Computed values

At the r²SCAN+rVV10 level, wurtzite AlN with 4.17% In on the cation sublattice (fully relaxed, single Al46In2N48 SQS) shows a low-frequency dielectric constant for E ⊥ c, clamped cell of 7.91 and a static relative permittivity εr along c at constant strain of 9.30.
At the r²SCAN + Landauer transport level, hydrogen at a Σ13 (510)[001] symmetrical tilt grain boundary in body-centered cubic molybdenum (solute in interstitial positions, 1.32 per nm² of boundary area) (remark: this method missed its lab check on pure metals' clean boundaries; may not be converged) shows an excess specific resistance relative to the clean boundary of -0.035 fΩ m², a Sharvin-corrected specific resistance of 0.553 fΩ m², a mean electron reflection probability of 40.6 % and a G/A (Landauer) of 0.7334 ×10¹⁵ S/m².
At the transition-state theory on r²SCAN+rVV10 level, the reaction O-H* + HfCl4 → O-HfCl3* + HCl at a full inhibitor layer of acetylacetone (enol) (bound by Hacac + OH* → C5H7O2* + H2O; 2.8 per nm²) on Cu2O(100) with 5.6×10¹⁴ cm⁻² bridging OH (copper native oxide model) (1.43 nm² supercell, gas pressure 10 Pa) (remark: not checked against measurements; with estimated vibrations) shows a kB T² d ln k/dT for the reaction from the adsorbed state at 250 °C of 0.60 eV, a base-10 logarithm of the Arrhenius A factor for reaction from the adsorbed precursor state in s⁻¹ at 250 °C of 11.9, a log10 of the first-order rate constant for reaction of the adsorbed species, in s⁻¹, at 250 °C of 6.2, a log10 of the backward rate constant (s⁻¹) at 250 °C of 11.1 and a log10 of the reaction probability per impingement at T = 250 °C of -8.2.
At the CCSD(T)//PBE0-D3(BJ) level, the gas-phase reaction Zn(NH2)(NMe2) → Zn(NH2) + NMe2 (remark: not checked against measurements) shows a bond dissociation enthalpy (BDE) at 298 K of 310.4 kJ mol⁻¹.